DFT results

Ta2Ni4Al3Ga3 (I4/mmm)
functional: r2SCAN
density: 9.247 g/cm³
mean distance to the nearest neighbour: 2.530 Å
lattice constant a: 4.037 Å
lattice constant c: 19.54 Å
mean distance from the Ta site to its 12 nearest neighbours: 2.849 Å

Mg₂HfZrN₄ (P2/m)
functional: PBEsol
remark: doubtful
mean electron effective mass: 0.33 electron masses

beta1-Cu₃Al (Fm3̄m)
functional: LDA
lowest optical phonon at the zone centre (negative if imaginary): 188.8 cm⁻¹

PdCu₄ (I4/m), ε_[001] = +1.5%, uniaxial
functional: r2SCAN
lowest optical phonon at the zone centre (negative if imaginary): 144.6 cm⁻¹

Ca₂PdCuP₂ (P6̄m2)
functional: PBEsol
elastic constant C33: 105.5 GPa
elastic constant C44: 37.80 GPa
Drude plasma energy (mean over directions): 3.946 eV
Drude plasma energy (in the basal plane): 4.826 eV
Drude plasma energy (along c): 0.341 eV
resistivity times mean free path, ρλ (mean over directions): 24.96 10⁻¹⁶ Ω m²

Ir₂In₃ (P3̄m1)
functional: BEEF-vdW
volume: 20.3 Å³ per atom

SrNbO2 (R-3m)
functional: PBEsol
transverse speed of sound in a polycrystal: 3.084 km/s
elastic Debye temperature: 440.9 K

PtPdCu6 (P4/mmm)
functional: r2SCAN
resistivity from phonons at 300 K (in the basal plane): 3.289 μΩ cm
resistivity from phonons at 300 K (along c): 3.215 μΩ cm
electron-phonon coupling constant λ: 0.131
electrons' mean free path at 300 K: 29.14 nm